First-principles data

Calculations on In substituting for Sn in Ba3SnN (space group Pm-3m) (1 in 8) with r2SCAN+D3(BJ) (remark: doubtful: it includes the strain energy of another functional's geometry) yield a substitution energy of 0.83 eV.

With mBEEF, we obtain for a hafnium-on-palladium substitution (HfPd) in trigonal Pd2In3 intermetallic (space group P-3m1) (substituted fraction x = 1/12) (remark: doubtful: it includes the strain energy of another functional's geometry) a substitution energy of 2.13 eV.

With r2SCAN+D3(BJ)-ATM, we obtain for a cadmium-on-zinc substitution (CdZn) in tetragonal copper zinc germanide Cu9Zn2Ge (space group P4/mmm) (substituted fraction x = 1/8) a substitution energy of 0.66 eV.

With DFT-LDA, we obtain for a bismuth-on-silicon substitution (BiSi) (4-fold site) in orthorhombic SnSi3CGe3 (space group Amm2) (substituted fraction x = 1/12) (remark: doubtful: it includes the strain energy of another functional's geometry) a substitution energy of -0.14 eV.

With DFT (PBEsol), we obtain for an arsenic-on-antimony substitution (AsSb) in orthorhombic nickel tin antimonide Ni2SnSb (space group Pmmn) (substituted fraction x = 1/8) a substitution energy of 0.09 eV.

With r2SCAN+SOC, we obtain for an indium-on-gallium substitution (InGa) in monoclinic strontium gallium phosphide Sr3Ga2P4 (space group C2/c) (substituted fraction x = 1/8) (remark: doubtful: it includes the strain energy of another functional's geometry) a substitution energy of 0.30 eV.

Calculations on a copper-on-zinc substitution (CuZn) (site 6 of 8) in monoclinic Zn8S3Te5 (space group Pm) (substituted fraction x = 1/16) with r2SCAN+rVV10 yield a substitution energy of 1.11 eV.

Calculations on Ca substituting for Au in L12 AuCu3 (space group Pm-3m) (1 in 8) with SG4 yield a substitution energy of 1.19 eV.

Calculations on a cadmium-on-indium substitution (CdIn) (site 1 of 2) in rhombohedral cesium indium bromide CsInBr3 (space group R-3) (substituted fraction x = 1/6) with HSE06 hybrid DFT (remark: doubtful: it includes the strain energy of another functional's geometry) yield a substitution energy of 0.55 eV.

Calculations on a cadmium-on-aluminum substitution (CdAl) (9-fold site) in tetragonal PdAl5 intermetallic (space group I4/mcm) (substituted fraction x = 1/40) with r2SCAN meta-GGA yield a substitution energy of 0.46 eV.

Calculations on Fe substituting for Au in Ni4AuS8 (space group F-43m) (1 in 4) with SevenNet-l3i5 (machine-learned potential) yield a substitution energy of -1.49 eV.

With r2SCAN+D3(BJ)-ATM, we obtain for Ru substituting for Si (site 2 of 5) in 15R-SiC (space group R3m) (1 in 20) a substitution energy of 4.21 eV.

With r2SCAN meta-GGA, we obtain for Cd substituting for Ga (site 4 of 4) in Ga2AsSb (space group P1) (1 in 16) a substitution energy of 0.95 eV.

Calculations on a tellurium-on-bismuth substitution (TeBi) in tetragonal RbMgBi intermetallic (space group P4/nmm) (substituted fraction x = 1/8) with TM yield a substitution energy of -0.37 eV.

Calculations on Sn substituting for Bi in Sr3Bi2Se6 (space group R-3m) (1 in 6) with HSE06+D3(BJ) yield a substitution energy of 0.48 eV.

Calculations on In substituting for W (12-fold site) in W (space group Pm-3n) (1 in 32) with DFT (PBEsol) yield a substitution energy of 1.77 eV.

Calculations on an indium-on-germanium substitution (InGe) in tetragonal cobalt aluminum germanide Co2AlGe (space group P4/mmm) (substituted fraction x = 1/8) with PET-OMat-S (machine-learned potential) yield a substitution energy of 0.68 eV.

With r2SCAN+rVV10, we obtain for an arsenic-on-nitrogen substitution (AsN) in δ-WN (substituted fraction x = 1/18) (remark: doubtful) a substitution energy of 3.40 eV.

With r2SCAN+SOC, we obtain for Ti substituting for Zr (site 1 of 2) in Zr3Ir2NiZnAl2 (space group Cm) (1 in 9) (remark: doubtful: it includes the strain energy of another functional's geometry) a substitution energy of 0.43 eV.

With PET-OMat-S (machine-learned potential), we obtain for a bismuth-on-tin substitution (Bi_Sn) (6-fold site) in hexagonal GdV6Sn6 intermetallic (space group P6/mmm) (substituted fraction x = 1/18) a substitution energy of 0.88 eV.

Calculations on Zn substituting for In in AgInSe2 (space group R-3m) (1 in 7) with r2SCAN meta-GGA yield a substitution energy of 0.86 eV.

With DFT (PBEsol), we obtain for a tellurium-on-antimony substitution (TeSb) (site 4 of 4) in rhombohedral indium aluminum antimonide In3AlSb4 (space group R3m) (substituted fraction x = 1/16) (remark: doubtful) a substitution energy of -0.01 eV.

Calculations on a selenium-on-bromine substitution (SeBr) in monoclinic HfCl2Br2 (space group P2/c) (substituted fraction x = 1/12) with r2SCAN meta-GGA (remark: doubtful: it includes the strain energy of another functional's geometry) yield a substitution energy of 2.38 eV.

Calculations on Mg substituting for In (site 3 of 3) in AgIn5 (space group P4/mmm) (1 in 20) with MACE-MPA-0 (machine-learned potential) yield a substitution energy of -0.33 eV.

With SevenNet-0 (machine-learned potential), we obtain for an antimony-on-selenium substitution (SbSe) (site 2 of 4) in triclinic In5Ga3Se4S4 (space group P1) (substituted fraction x = 1/8) (remark: doubtful: it includes the strain energy of another functional's geometry) a substitution energy of 1.34 eV.

With HSE06+D3(BJ), we obtain for B substituting for Sn in α-SnO (space group P4/nmm) (1 in 16) a substitution energy of 0.05 eV.

With r2SCAN meta-GGA, we obtain for a vanadium-on-hafnium substitution in orthorhombic hafnium chromium silicide HfCrSi (space group Pnma) (substituted fraction x = 1/8) a substitution energy of 1.09 eV.

Calculations on an antimony-on-cadmium substitution (SbCd) in trigonal magnesium cadmium zinc selenide Mg2CdZnSe4 (space group P3m1) (substituted fraction x = 1/4) with PBEsol+D3 (remark: doubtful: it includes the strain energy of another functional's geometry) yield a substitution energy of 2.61 eV.

With PET-OMAD-S (machine-learned potential), we obtain for Mg substituting for Ti in Ti2AlC MAX phase (space group P63/mmc) (1 in 16) a substitution energy of 2.36 eV.

Calculations on a bromine-on-sulfur substitution (BrS) (site 1 of 3) in trigonal cadmium zinc sulfide Cd5ZnS6 (space group P31m) (substituted fraction x = 1/18) with HSE06 hybrid DFT (remark: doubtful: it includes the strain energy of another functional's geometry) yield a substitution energy of 1.21 eV.

Calculations on an iodine-on-tellurium substitution (ITe) (site 2 of 4) in monoclinic gold gallium telluride AuGa5Te8 (space group C2) (substituted fraction x = 1/16) with r2SCAN+SOC (remark: doubtful: it includes the strain energy of another functional's geometry) yield a substitution energy of 0.35 eV.

With rVV10, we obtain for a substitutional aluminum atom (AlC) (site 1 of 2) in graphite (C) (space group P63/mmc) (substituted fraction x = 1/48) (remark: doubtful: the cell's symmetry or starting geometry may have kept it from a lower structure) a substitution energy of 6.92 eV.